Computed values

Crystal	Case	Functional	Remark	Activation barrier from the adsorbed reactant [eV]
surface reaction Ti(NH)F3_ads → Ti(NH)F2_ads + F_ads on TiN(100), N/Ti termination	-	r2SCAN+rVV10//rev-vdW-DF2	the same calculation in rev-vdW-DF2 missed its lab check	1.81
HCOOH* → HCOO* + H* on Mo(110) precovered with 6.2 O/nm²	simulation cell of 1.12 nm² in the surface plane	rev-vdW-DF2	this method missed its lab check on clean surfaces' barriers; the layer rearranges into a higher form than its reference, and a lower one may exist; the barrier may be too high, as the path starts above the reactants' lowest state	0.54
the reaction Al(CH3)Br* → AlBr* + CH3* on Al-terminated Al3Ti(110)	-	r2SCAN+rVV10//rev-vdW-DF2	the same calculation in rev-vdW-DF2 missed its lab check; the top lies below the separated reactants or products	0.45
hydrogen transfer from adsorbed SiH2N(CH3)2 to the Si-terminated (10-11) surface of hexagonal MoSi2 to form adsorbed SiHN(CH3)2	-	optB88-vdW//rev-vdW-DF2	the same calculation in rev-vdW-DF2 missed its lab check; the surface itself rearranges	0.05